Simulation summary

At the PET-OMat-S (machine-learned potential) level, orthorhombic Li2VAlO4 in #59 shows a lowest zone-center optical phonon frequency (negative if imaginary) of 103.3 cm⁻¹.